r²SCAN gives Cu2Sn3 [P63/mmc] a zz component of the Cu electric-field-gradient tensor in its principal axis system of -1.27 ×10²¹ V/m², a Cu quadrupolar asymmetry parameter ηQ of 0.00, an absolute value of the nuclear quadrupole coupling constant of copper of 6.74 MHz and a max. NQR freq. (Cu) of 3.37 MHz.
r²SCAN gives ZrTi5Sn3 [P63/mcm] a zz component of the Zr electric-field-gradient tensor in its principal axis system of 4.83 ×10²¹ V/m², a Zr quadrupolar asymmetry parameter ηQ of 0.00, an absolute value of the nuclear quadrupole coupling constant of zirconium of 20.5 MHz, a max. NQR freq. (Zr) of 6.16 MHz, a zz component of the Sn electric-field-gradient tensor in its principal axis system of -5.07 ×10²¹ V/m² and a Sn quadrupolar asymmetry parameter ηQ of 0.45.
r²SCAN predicts that Co3NiRh4 [I4/mmm] has a zz component of the Ni electric-field-gradient tensor in its principal axis system of -0.86 ×10²¹ V/m², a Ni quadrupolar asymmetry parameter ηQ of 0.00, an absolute value of the nuclear quadrupole coupling constant of nickel of 3.37 MHz, a max. NQR freq. (Ni) of 1.68 MHz, a zz component of the Rh electric-field-gradient tensor in its principal axis system of 1.54 ×10²¹ V/m² and a Rh quadrupolar asymmetry parameter ηQ of 0.15.
r²SCAN predicts that Cs2YZn3F12 [R-3m] has a zz component of the Zn electric-field-gradient tensor in its principal axis system of -3.91 ×10²¹ V/m², a Zn quadrupolar asymmetry parameter ηQ of 0.23, an absolute value of the nuclear quadrupole coupling constant of zinc of 11.5 MHz and a max. NQR freq. (Zn) of 3.42 MHz.